Computed values

DFT (PBEsol) run on KAg2SbTe4 (I-42m), (100) surface, 7.3 Å thick layer finished: ⟨d_NN⟩ = 2.783 angstrom, vertical distance between the film's topmost and bottommost nuclei = 6.439 angstrom, min. internuclear distance = 2.665 angstrom
DFT (PBE) run on K4ZnP2 (R-3m), (11-20) surface, 5.7 Å thick layer finished: ⟨d_NN⟩ = 2.772 angstrom, vertical distance between the film's topmost and bottommost nuclei = 3.411 angstrom, min. internuclear distance = 2.217 angstrom
DFT (PBEsol) run on CoPdNi (I4mm), (110) surface, 3.7 Å film finished: ⟨d_NN⟩ = 2.351 angstrom, vertical distance between the film's topmost and bottommost nuclei = 1.995 angstrom, min. internuclear distance = 2.270 angstrom
DFT (PBE) run on ordered Mg0.25Zn0.75O (R-3m), (11-20) surface, 6.1 Å thick layer finished: ⟨d_NN⟩ = 2.007 angstrom, vertical distance between the film's topmost and bottommost nuclei = 4.504 angstrom, min. internuclear distance = 1.996 angstrom
DFT (PBEsol) run on antifluorite Na2O, (111) surface, 9.6 Å thick layer finished: ⟨d_NN⟩ = 2.396 angstrom, vertical distance between the film's topmost and bottommost nuclei = 8.013 angstrom, min. internuclear distance = 2.395 angstrom
DFT (PBEsol) run on InScN2 (Cm), (010) surface, 7.1 Å film finished: ⟨d_NN⟩ = 2.052 angstrom, vertical distance between the film's topmost and bottommost nuclei = 5.337 angstrom, min. internuclear distance = 1.967 angstrom
DFT (PBE) run on YRuBi (F-43m), (110) surface, 11.8 Å thick layer finished: ⟨d_NN⟩ = 2.776 angstrom, vertical distance between the film's topmost and bottommost nuclei = 9.368 angstrom, min. internuclear distance = 2.716 angstrom
DFT (PBEsol) run on HfZrZn (I4mm), (110) surface, 9.1 Å thick layer finished: ⟨d_NN⟩ = 2.806 angstrom, vertical distance between the film's topmost and bottommost nuclei = 7.011 angstrom, min. internuclear distance = 2.761 angstrom
DFT (PBEsol) run on Mo5As4 (I4/m), (110) surface, 20.3 Å thick layer finished: ⟨d_NN⟩ = 2.509 angstrom, vertical distance between the film's topmost and bottommost nuclei = 18.33 angstrom, min. internuclear distance = 2.453 angstrom
DFT (PBE) run on ZrNiSi2 (Pmn21), (100) surface, 7.7 Å film finished: ⟨d_NN⟩ = 2.433 angstrom, vertical distance between the film's topmost and bottommost nuclei = 6.078 angstrom, min. internuclear distance = 2.305 angstrom
PBE+D3(BJ) run on ordered In0.75Ga0.25Se (Cm), 2D slab, number of layers: 2 finished: ⟨d_NN⟩ = 2.587 angstrom, z_max − z_min of the atomic positions = 13.61 angstrom, average spacing between neighboring layers = 8.249 angstrom
DFT (r2SCAN) run on NiAgCu2 (P4mm), (110) surface, 5.7 Å film finished: ⟨d_NN⟩ = 2.448 angstrom, vertical distance between the film's topmost and bottommost nuclei = 4.142 angstrom, min. internuclear distance = 2.336 angstrom
DFT (PBEsol) run on MoN (P63/mmc), (10-10) surface, 12.3 Å film finished: ⟨d_NN⟩ = 2.116 angstrom, vertical distance between the film's topmost and bottommost nuclei = 11.20 angstrom, min. internuclear distance = 2.082 angstrom
DFT (PBEsol) run on LaCu2 (P6/mmm), (11-20) surface, 6.4 Å thick layer finished: ⟨d_NN⟩ = 2.614 angstrom, vertical distance between the film's topmost and bottommost nuclei = 4.128 angstrom, min. internuclear distance = 2.411 angstrom
DFT (PBE) run on HfNbAlC (P-3m1), (10-10) surface, 5.5 Å thick layer finished: ⟨d_NN⟩ = 2.318 angstrom, vertical distance between the film's topmost and bottommost nuclei = 5.588 angstrom, min. internuclear distance = 2.127 angstrom
DFT (PBEsol) run on Hf3C2N (Immm), (001) surface, 19.4 Å thick layer finished: ⟨d_NN⟩ = 2.241 angstrom, vertical distance between the film's topmost and bottommost nuclei = 17.71 angstrom, min. internuclear distance = 2.148 angstrom
DFT (PBE) run on TiSiO4 (Pmn21), (100) surface, 4.2 Å thick layer finished: ⟨d_NN⟩ = 1.715 angstrom, vertical distance between the film's topmost and bottommost nuclei = 4.807 angstrom, min. internuclear distance = 1.537 angstrom
DFT (PBE) run on Na2Zn (I4/mcm), (101) surface, 6.7 Å thick layer finished: ⟨d_NN⟩ = 2.915 angstrom, vertical distance between the film's topmost and bottommost nuclei = 5.356 angstrom, min. internuclear distance = 2.539 angstrom
DFT (PBEsol) run on MgScPtSi (P63mc), (10-10) surface, 7.5 Å thick layer finished: ⟨d_NN⟩ = 2.568 angstrom, vertical distance between the film's topmost and bottommost nuclei = 6.333 angstrom, min. internuclear distance = 2.345 angstrom
DFT (PBEsol) run on ordered Zr0.5Ti0.5N (C2/m), (010) surface, 14.0 Å thick layer finished: ⟨d_NN⟩ = 2.094 angstrom, vertical distance between the film's topmost and bottommost nuclei = 12.35 angstrom, min. internuclear distance = 1.969 angstrom
DFT (PBEsol) run on ordered In0.5Al0.5P0.5As0.5 (P3m1), (11-20) surface, 6.1 Å thick layer finished: ⟨d_NN⟩ = 2.428 angstrom, vertical distance between the film's topmost and bottommost nuclei = 4.779 angstrom, min. internuclear distance = 2.330 angstrom
DFT (PBEsol) run on AuMg, (110)-oriented film, t ≈ 9 Å, outermost Au atoms replaced with Cu finished: ⟨d_NN⟩ = 2.696 angstrom, z_max − z_min of the atomic positions = 7.089 angstrom, shortest interatomic distance between a substituted site and the remainder of the film = 2.663 angstrom
DFT (PBE) run on Si2GeN4 (P21/m), (010) surface, 7.5 Å film finished: ⟨d_NN⟩ = 1.723 angstrom, vertical distance between the film's topmost and bottommost nuclei = 6.576 angstrom, min. internuclear distance = 1.620 angstrom
DFT (PBE) run on MnFe6 (C2/m), (100) surface, 13.3 Å thick layer finished: ⟨d_NN⟩ = 2.439 angstrom, vertical distance between the film's topmost and bottommost nuclei = 12.49 angstrom, min. internuclear distance = 2.385 angstrom
DFT (PBE) run on CaPd2Ge2 (I4/mmm), (100) surface, 8.7 Å thick layer finished: ⟨d_NN⟩ = 2.610 angstrom, vertical distance between the film's topmost and bottommost nuclei = 6.952 angstrom, min. internuclear distance = 2.472 angstrom
DFT (PBE) run on RuCoGaAl (P4mm), (110) surface, 6.3 Å film finished: ⟨d_NN⟩ = 2.493 angstrom, vertical distance between the film's topmost and bottommost nuclei = 4.470 angstrom, min. internuclear distance = 2.409 angstrom
DFT (PBEsol) run on ordered BaGe0.5Si0.5 (Amm2), (010) surface, 5.0 Å thick layer finished: ⟨d_NN⟩ = 2.827 angstrom, vertical distance between the film's topmost and bottommost nuclei = 3.412 angstrom, min. internuclear distance = 2.483 angstrom
DFT (PBEsol) run on L12 AuCu3 (Pm-3m), (111) surface, 6.4 Å film finished: ⟨d_NN⟩ = 2.572 angstrom, vertical distance between the film's topmost and bottommost nuclei = 4.357 angstrom, min. internuclear distance = 2.548 angstrom
DFT (PBEsol) run on MnFePtNi (R3m), (11-20) surface, 8.0 Å thick layer (remark: not the ground state) finished: ⟨d_NN⟩ = 2.447 angstrom, vertical distance between the film's topmost and bottommost nuclei = 7.008 angstrom, min. internuclear distance = 2.325 angstrom
DFT (PBE) run on InGaAlP3 (Cm), (010) surface, 4.0 Å thick layer finished: ⟨d_NN⟩ = 2.345 angstrom, vertical distance between the film's topmost and bottommost nuclei = 2.451 angstrom, min. internuclear distance = 2.306 angstrom
DFT (PBE) run on ordered GaP0.4As0.6 (R3m), (11-20) surface, 8.0 Å thick layer finished: ⟨d_NN⟩ = 2.413 angstrom, vertical distance between the film's topmost and bottommost nuclei = 6.679 angstrom, min. internuclear distance = 2.346 angstrom
DFT (PBE) run on ordered Al0.5In0.5 (P4/mmm), (101) surface, 5.1 Å thick layer finished: ⟨d_NN⟩ = 2.973 angstrom, vertical distance between the film's topmost and bottommost nuclei = 2.978 angstrom, min. internuclear distance = 2.805 angstrom